DFT results

Ni3InSnS2 (R-3m) was studied in DFT-r2SCAN, where its volume per atom equals 16.2 Å3/atom. Within DFT-r2SCAN, KIr₂Si₂ (I4/mmm) is found to have a volume per atom of 18.5 Å3/atom. ordered GaSe₀.₅S₀.₅ (P-3m1) was studied in r2SCAN+rVV10, where its bulk modulus equals 34 GPa. Within DFT-r2SCAN, TaAl₂Si (I4/mmm) is found to have a calculated electronic band gap of 0.00 eV. The (001) surface of Hf4ZrC4 (I4/m) was studied in DFT-r2SCAN, where its surface energy γ equals 1.86 J m-2. Within DFT-r2SCAN, Y₅MnGa₃ (P6₃/mcm) is found to have a magnetization M of 0.00 μB per atom. Ruddlesden-Popper Ca₄Ti₃O₁₀ was studied in DFT-HSE06, where its calculated electronic band gap equals 4.06 eV. Within r2SCAN+U+rVV10, Ni5O8 (R-3m) is found to have a crystal density of 5.32 g/cm^3 and an energy above the convex hull of competing phases of 73 meV per atom. A (0001) slab of In₄Ga₃O₉(AsO₄) (R-3) was studied in DD-RSH-CAM, as a correction to r2SCAN+rVV10, where its IP (DD-RSH-CAM) equals 11.45 eV and its DD-RSH-CAM electron affinity equals 7.78 eV. Within DFT-r2SCAN, AcTh₃Ru₄ (P2₁/m) is found to have a formation energy from the elements of -0.40 eV/atom. Within r2SCAN+rVV10, Ba₃Ti₂O₅Br₂ (I4/mmm) is found to have a volume per atom of 18.1 Å3/atom. Lu12Zr11PO41N (Cm) was studied in DFT-HSE06, where its calculated electronic band gap equals 4.54 eV.